DFT results

r²SCAN+U predicts that layered LiCrO2 (space group R-3m) has a shear modulus of 86.9 GPa, a Young's modulus of 216 GPa, a Poisson ratio of 0.24, a density of 4.33 g/cm³, a hydrostatic bulk modulus of 136 GPa and a universal anisotropy index of 0.81. As measured, LiCrO2 (R-3m) has a bulk modulus of 161 GPa.
r²SCAN+rVV10 gives SrIn₂P₂ (space group P2₁/m, No. 11) a shear modulus of 31.5 GPa, a Young's modulus of 77.8 GPa, a Poisson ratio of 0.24, a density of 4.89 g/cm³, a hydrostatic bulk modulus of 47.5 GPa and a universal anisotropy index of 0.69.
r²SCAN+rVV10 gives ordered Sr₀.₅Ca₀.₅P (space group P6̄2m, No. 189) a shear modulus of 33.7 GPa, a Young's modulus of 83.6 GPa, a Poisson ratio of 0.24, a density of 3.03 g/cm³, a hydrostatic bulk modulus of 53.8 GPa and a universal anisotropy index of 0.05.
r2SCAN predicts that K4Mo2O6S2·3H2O (space group C2/c) has a shear modulus of 9.0 GPa, a Young's modulus of 24.0 GPa, a Poisson ratio of 0.33, a density of 2.48 g/cm³, a hydrostatic bulk modulus of 23.1 GPa and a universal anisotropy index of 0.45.
r2SCAN predicts that AgGa(SeO₄)₂ (space group C2/m, No. 12) has a shear modulus of 27.4 GPa, a Young's modulus of 69.6 GPa, a Poisson ratio of 0.27, a density of 4.82 g/cm³, a hydrostatic bulk modulus of 36.1 GPa and a universal anisotropy index of 2.5.
r2SCAN predicts that Sc₆Os₇Al₁₆ (space group Fm3̄m, No. 225) has a shear modulus of 86.2 GPa, a Young's modulus of 217 GPa, a Poisson ratio of 0.26, a density of 7.18 g/cm³, a hydrostatic bulk modulus of 151 GPa and a universal anisotropy index of 0.70.
r²SCAN+U predicts that TaVO₄ (space group P2/c, No. 13) has a shear modulus of 90.6 GPa, a Young's modulus of 239 GPa, a Poisson ratio of 0.32, a density of 7.48 g/cm³, a hydrostatic bulk modulus of 219 GPa and a universal anisotropy index of 0.33.
r2SCAN gives LaMn₂Si₂B (space group P4/mmm, No. 123) a shear modulus of 87.6 GPa, a Young's modulus of 208 GPa, a Poisson ratio of 0.19, a density of 5.57 g/cm³, a hydrostatic bulk modulus of 110 GPa and a universal anisotropy index of 0.04.